At the GGA-PBEsol level, a single W adatom on Mn-substituted Ta(110) (Mn in 1/4 of the top layer) (remark: not checked against measurements; a lower site may have been missed; the clean slab's structure differs between functionals; the added element's arrangement is assumed) shows a hopping diffusion barrier in the easiest direction of 2.065 eV and a barrier for exchange with a surface atom of 0.343 eV.
At the GGA-PBEsol level, Au/Mo(110) (single adatom, 3% biaxial compression) (remark: not checked against measurements) shows a hopping diffusion barrier in the easiest direction of 0.234 eV.
At the r2SCAN+rVV10 level, a single Cr_ad on Si(111) with all top-layer Si atoms singly Cl-terminated (remark: this method missed its lab check on barriers; the adatom is metastable, as it's lower once it enters or rearranges the surface) shows a hopping diffusion barrier in the easiest direction of 0.108 eV.
At the r2SCAN+rVV10 level, a single W adatom on Ag-substituted Ru(0001) (Ag in 1/4 of the top layer) (remark: not checked against measurements; the slab's magnetism may be an artefact; the added element's arrangement is assumed) shows a hopping diffusion barrier in the easiest direction of 2.519 eV.
According to RPBE, a single Zr atom adsorbed on TiN(111) with a monolayer of NH in the positions the next N layer would occupy (remark: the same calculation in r2SCAN+rVV10 missed its lab check on barriers; the adatom is metastable, as it's lower once it enters or rearranges the surface; it has partly or wholly broken a bond of the surface; an idealized termination) has a hopping diffusion barrier in the easiest direction of 1.280 eV.
According to rev-vdW-DF2, a single Y adatom on diamond(111), with one H on each top C atom (remark: the same calculation in r2SCAN+rVV10 missed its lab check on barriers) has a hopping diffusion barrier in the easiest direction of 0.001 eV.
At the GGA-PBEsol level, Cr/Hf(0001) (single adatom) (remark: the same calculation in r2SCAN+rVV10 missed its lab check on barriers) shows a hopping diffusion barrier in the easiest direction of 0.049 eV.
At the GGA-PBEsol level, Fe/Cu(100) (single adatom) (remark: the same calculation in r2SCAN+rVV10 missed its lab check on barriers) shows a hopping diffusion barrier in the easiest direction of 0.697 eV and a barrier for exchange with a surface atom of 0.779 eV.
At the RPBE level, Pd/Rh(100) (single adatom) (remark: the same calculation in r2SCAN+rVV10 missed its lab check on barriers) shows a hopping diffusion barrier in the easiest direction of 0.663 eV.
At the r2SCAN+rVV10 level, Al/Ni(100) (single adatom) (remark: this method missed its lab check on barriers) shows a hopping diffusion barrier in the easiest direction of 0.680 eV and a barrier for exchange with a surface atom of 1.146 eV.
According to HSE06//r2SCAN+rVV10, a single Co adatom on bare rutile TiO2(110) (remark: the same calculation in r2SCAN+rVV10 missed its lab check on barriers; the adatom is metastable, as it's lower once it enters or rearranges the surface; the program warned about an electronic state; may depend on the cell and k-mesh; assumes that the spin changes freely along the path; depends on the slab's thickness) has a hopping diffusion barrier in the easiest direction of 0.589 eV and a hopping diffusion barrier in the second easiest direction of 1.089 eV.
According to RPBE, Ag adatom on bare WC(0001), W-terminated (remark: the same calculation in r2SCAN+rVV10 missed its lab check on barriers) has a hopping diffusion barrier in the easiest direction of 0.114 eV.
According to HSE06//r2SCAN+rVV10, an isolated Si adatom on single-layer MoTe2 (remark: the same calculation in r2SCAN+rVV10 missed its lab check on barriers; functionals disagree on its spin) has a hopping diffusion barrier in the easiest direction of 0.091 eV.
According to GGA-PBEsol, a single Zn adatom on Al(111) (remark: the same calculation in r2SCAN+rVV10 missed its lab check on barriers) has a hopping diffusion barrier in the easiest direction of 0.054 eV.
According to r2SCAN+rVV10, H/Pt(100) (single adatom) (remark: this method missed its lab check on barriers) has a hopping diffusion barrier in the easiest direction of 0.199 eV.
At the HSE06//r2SCAN+rVV10 level, a single Ni atom adsorbed on clean InP(110) (remark: the same calculation in r2SCAN+rVV10 missed its lab check on barriers; the adatom is metastable, as it's lower once it enters or rearranges the surface; it lies within the top layers, so is no ordinary adatom) shows a hopping diffusion barrier in the easiest direction of 0.555 eV and a hopping diffusion barrier in the second easiest direction of 1.067 eV.
At the GGA-PBEsol level, Zr/Ir(100) (single adatom) (remark: the same calculation in r2SCAN+rVV10 missed its lab check on barriers) shows a hopping diffusion barrier in the easiest direction of 1.087 eV and a barrier for exchange with a surface atom of 1.822 eV.
According to GGA-PBEsol, one Sn atom adsorbed on the bare (0001) surface of α-Al2O3 (remark: the same calculation in r2SCAN+rVV10 missed its lab check on barriers) has a hopping diffusion barrier in the easiest direction of 0.382 eV.
According to r2SCAN+rVV10, a single Ni adatom on Ti(0001) under 3% of biaxial compression (remark: not checked against measurements; probably depends on the cell's size; the clean slab's structure differs between functionals) has a hopping diffusion barrier in the easiest direction of 0.112 eV.
At the GGA-PBEsol level, an adsorbed Na monomer on ML 1T-PtSe2 (remark: the same calculation in r2SCAN+rVV10 missed its lab check on barriers) shows a hopping diffusion barrier in the easiest direction of 0.098 eV.
According to GGA-PBEsol, isolated Al_ad on Au(111) (biaxial tension, ε = 1.5%) (remark: not checked against measurements; the adatom is metastable, as it's lower once it enters or rearranges the surface) has a hopping diffusion barrier in the easiest direction of 0.082 eV and a barrier for exchange with a surface atom of 0.263 eV.
At the GGA-PBEsol level, a single Pt adatom on monolayer h-BN under 3% of biaxial tension (remark: the same calculation in r2SCAN+rVV10 missed its lab check on barriers) shows a hopping diffusion barrier in the easiest direction of 0.826 eV.
According to GGA-PBEsol, a single Hf adatom on Ag(111) (remark: the same calculation in r2SCAN+rVV10 missed its lab check on barriers; functionals disagree on its spin) has a hopping diffusion barrier in the easiest direction of 0.041 eV.
According to HSE06//r2SCAN+rVV10, a single Zn atom adsorbed on clean AlN(10-10) (remark: the same calculation in r2SCAN+rVV10 missed its lab check on barriers) has a hopping diffusion barrier in the easiest direction of 0.442 eV and a hopping diffusion barrier in the second easiest direction of 0.679 eV.
At the rev-vdW-DF2 level, a single Re atom adsorbed on clean TaC(100) (remark: the same calculation in r2SCAN+rVV10 missed its lab check on barriers; functionals disagree on its spin) shows a hopping diffusion barrier in the easiest direction of 0.256 eV.
According to GGA-PBEsol, an adsorbed Co monomer on ML 1T-HfSe2 (remark: the same calculation in r2SCAN+rVV10 missed its lab check on barriers; functionals disagree on its spin) has a hopping diffusion barrier in the easiest direction of 1.064 eV.
At the r2SCAN+rVV10 level, a single Pd adatom on monolayer WSe2 (remark: this method missed its lab check on barriers) shows a hopping diffusion barrier in the easiest direction of 0.345 eV.
According to r2SCAN+rVV10, a single In adatom on θ-TaN(0001) where NH fills every position of the next N (remark: this method missed its lab check on barriers; the program warned about an electronic state; the slab's magnetism may be an artefact; an idealized termination) has a hopping diffusion barrier in the easiest direction of 0.138 eV.
At the r2SCAN+rVV10 level, Ir/Re(0001) (single adatom) (remark: this method missed its lab check on barriers) shows a hopping diffusion barrier in the easiest direction of 0.709 eV.
According to rev-vdW-DF2, a single Fe atom adsorbed on clean NiAl(110) (remark: the same calculation in r2SCAN+rVV10 missed its lab check on barriers) has a hopping diffusion barrier in the easiest direction of 0.479 eV and a hopping diffusion barrier in the second easiest direction of 0.495 eV.
At the rev-vdW-DF2 level, a single Y atom adsorbed on clean RuAl(110) (remark: the same calculation in r2SCAN+rVV10 missed its lab check on barriers) shows a hopping diffusion barrier in the easiest direction of 0.534 eV and a hopping diffusion barrier in the second easiest direction of 0.800 eV.